DFT results

r²SCAN gives a (101) slab of YMn4Ga4Al4 (I4/mmm, #139) a surface formation energy of 1.40 J m⁻².
r²SCAN gives Ti$_4$NbN$_4$ (I4/m, No. 87) a shear modulus of 155 GPa and an E of 389 GPa.
r²SCAN gives TlYSe$_4$ (P4/nbm, No. 125) a mean atomic volume of 27.1 A^3/atom.
HSE06 with independent particles, at long wavelengths predicts that TlY$_2$CuS$_4$ (Cmcm, No. 63) has a Δn(ω→0) (IPA on HSE06 bands) of 0.034 and a static refractive index (HSE06, independent-particle approximation) of 2.51.